First-principles data

When the Ta-Nb-Ru compound Ta₃NbRu₄ (Imm2) is calculated with RPA@r2SCAN, the energy of mixing from TaRu and NbRu in the Cmmm structure is -8.500 meV/atom.